The (0001) surface of Zr3Ti3SiAs2 in P-62m (ending in Zr3Si over Ti3As2 and, on the other side, ending in Ti3As2 over Zr3Si) was studied in DFT-r2SCAN, where its surface energy averaged over both terminations equals 2.16 J/m² and its mean direction-averaged surface stress (tensile positive) equals 2.3 N/m.
A (001)-oriented surface of ordered Sn0.25Ge0.75Te in Pmmm (terminated by GeTe over GeTe and GeTe and, on the other side, terminated by SnTe over GeTe) was studied in r²SCAN+rVV10, where its surface energy averaged over both terminations equals 0.46 J/m² and its mean direction-averaged surface stress (tensile positive) equals 0.6 N/m.
A (001)-oriented surface of Ba-Ca-Mg compound Ba2Ca3Mg2 in Cmmm (terminated by CaMg2 over Ba2Ca2 and, on the other side, terminated by Ba2Ca2 over CaMg2) was studied in DFT-r2SCAN, where its surface energy averaged over both terminations equals 0.50 J/m² and its mean direction-averaged surface stress (tensile positive) equals 0.4 N/m.
A (110)-oriented surface of dicalcium cuprate in Immm (terminated by O over Ca2CuO2 and, on the other side, terminated by Ca2CuO2 over O) was studied in DFT-r2SCAN, where its surface energy averaged over both terminations equals 1.05 J/m², its filled surface-state position with respect to the VB maximum equals 0.19 eV, its offset of the empty surface band minimum below the bulk CBM equals 0.47 eV and its mean direction-averaged surface stress (tensile positive) equals 1.5 N/m.
The (001) surface of Nb4WMo3 in P4/mmm (ending in Nb over Mo, Nb, Mo, Nb and W and, on the other side, ending in Mo over Nb and W) was studied in DFT-r2SCAN, where its surface energy averaged over both terminations equals 3.40 J/m² and its mean direction-averaged surface stress (tensile positive) equals 1.8 N/m.
A (0001)-oriented surface of high-temperature hexagonal barium aluminate (terminated by Al over 3 O and, on the other side, terminated by BaO over Al) was studied in DFT-r2SCAN, where its surface energy averaged over both terminations equals 1.25 J/m², its filled surface-state position with respect to the VB maximum equals 0.78 eV, its offset of the empty surface band minimum below the bulk CBM equals 0.15 eV and its mean direction-averaged surface stress (tensile positive) equals 0.3 N/m.
Within DFT-r2SCAN, a (110)-oriented surface of Hf-Fe-Al compound HfFe4Al8 in I4/mmm (terminated by 2 Fe over 2 Al and, on the other side, terminated by 2 Al over 2 Al and HfFe2) is found to have a surface energy averaged over both terminations of 2.11 J/m² and a mean direction-averaged surface stress (tensile positive) of 1.1 N/m.
A (10-1)-oriented surface of Bi3O5 (bismuth oxide) in P-1 (terminated by Bi over O and O and, on the other side, terminated by O over Bi) was studied in DFT-r2SCAN, where its surface energy averaged over both terminations equals 0.34 J/m² and its mean direction-averaged surface stress (tensile positive) equals 0.3 N/m.
Within DFT-r2SCAN, a (0001)-oriented surface of Rh3Sc3GeAs2 in P-62m (terminated by Sc3Ge over Rh3As2 and, on the other side, terminated by Rh3As2 over Sc3Ge) is found to have a surface energy averaged over both terminations of 2.02 J/m² and a mean direction-averaged surface stress (tensile positive) of 2.1 N/m.
The (111) surface of GdCu4In in F-43m (ending in 3 Cu over Gd and, on the other side, ending in In over Cu) was studied in DFT-r2SCAN, where its surface energy averaged over both terminations equals 1.58 J/m² and its mean direction-averaged surface stress (tensile positive) equals 1.0 N/m.
Within DFT-r2SCAN, a (112)-oriented surface of Cu3MnS4 (copper manganese sulfide) in I-42m (terminated by Cu3Mn over 4 S and, on the other side, terminated by 4 S over Cu3Mn) is found to have a surface energy averaged over both terminations of 0.53 J/m² and a mean direction-averaged surface stress (tensile positive) of -0.4 N/m.
Within r²SCAN+rVV10, a (110)-oriented surface of indium(III) telluride in Cc (terminated by In over Te and, on the other side, terminated by Te over Te, In and In) is found to have a surface energy averaged over both terminations of 0.48 J/m² and a mean direction-averaged surface stress (tensile positive) of 0.0 N/m.